Simulation summary

1. Y_B in free-standing monolayer h-BN: DFT-HSE06 (remark: the conduction band edge is a weakly bound state; such values missed their lab check) (+/0) donor level below the conduction band 6.14 eV